Calculated properties

PBEsol gives NaTlS (space group P3m1) a lowest ω_opt(Γ) (< 0 if imaginary) of 105.5 cm^-1, an average high-frequency dielectric constant of 6.677, an orientationally averaged refractive index in the long-wavelength limit of 2.584 and a linear birefringence (e-ray index minus o-ray index) of -0.202.

HSE06 predicts that ordered Mg0.6Zn0.4O (space group C2/m) ((010)-plane biaxial strain: -0.75%) has a lowest ω_opt(Γ) (< 0 if imaginary) of 142.6 cm^-1.